DFT results

- KMg2Ga (space group F-43m): r2SCAN density of states within about 0.2 eV of the Fermi level 0.509 states/eV per atom, mean Fermi velocity 6.386 10⁵ m/s
- Fe (space group Im-3m): PBE density of states within about 0.2 eV of the Fermi level 0.958 states/eV per atom, mean Fermi velocity 3.945 10⁵ m/s, spin polarisation near the Fermi level 47.57 %, largest spin moment on one atom 2.224 μB; vs experiment: ordered moment = 2.18 μB (for Fe, net of 3d and 4s parts, neutron diffraction)
- HfWCo2 (space group P4/mmm, No. 123): LAK density of states within about 0.2 eV of the Fermi level 0.749 states/eV per atom, mean Fermi velocity 3.628 10⁵ m/s
- CaHfNi4Si4 (space group C2/m, No. 12): PBE density of states within about 0.2 eV of the Fermi level 0.610 states/eV per atom
- WNb3 (space group Pmma, No. 51): PBE density of states within about 0.2 eV of the Fermi level 1.053 states/eV per atom
- Hf2W2C3 (space group R-3m, No. 166): PBEsol density of states within about 0.2 eV of the Fermi level 0.469 states/eV per atom
- CuGaBTe4 (space group I-4, No. 82), -3% uniaxial deformation along [001], cell otherwise fixed: AM05 density of states within about 0.2 eV of the Fermi level 0.390 states/eV per atom, energy relative to the unstrained cell 4.083 meV/atom, uniaxial stress, positive in tension -1.735 GPa
- Ba2HfRuO6 (space group P4/mmm, No. 123), (001) biaxial strain, ε_∥ = +1.6%, ε_⊥ = 0: LAK (remark: not the ground state) density of states within about 0.2 eV of the Fermi level 0.245 states/eV per atom, spin polarisation near the Fermi level -76.05 %, largest spin moment on one atom 1.589 μB
- PdCo2 (space group Immm, No. 71): PBE density of states within about 0.2 eV of the Fermi level 1.101 states/eV per atom, mean Fermi velocity 2.903 10⁵ m/s, spin polarisation near the Fermi level -75.82 %, largest spin moment on one atom 1.792 μB
- HfMoPb2S4 (space group P-6m2, No. 187), +4.5% uniaxial deformation along [1-100], cell otherwise fixed: optB88-vdW density of states within about 0.2 eV of the Fermi level 0.646 states/eV per atom, energy relative to the unstrained cell 17.14 meV/atom, uniaxial stress, positive in tension 4.906 GPa
- Cr2NbMoN4 (space group P3m1, No. 156): PBEsol density of states within about 0.2 eV of the Fermi level 0.491 states/eV per atom
- Co5Ge2Si3 (space group C2/m, No. 12), (001) biaxial strain, ε_∥ = +1.5%, ε_⊥ = 0: PBEsol density of states within about 0.2 eV of the Fermi level 0.552 states/eV per atom, spin polarisation near the Fermi level -0.48 %, largest spin moment on one atom 0.588 μB, energy relative to the unstrained cell 5.899 meV/atom, mean in-plane stress, positive in tension 5.466 GPa